DFT results

formula; space group; case; theory; calculated min. direct gap [eV]
trigonal AlInScN₃; P3m1; +1% biaxial strain in the (0001) plane, other dimensions held; GW (G0W0 from PBE); 3.309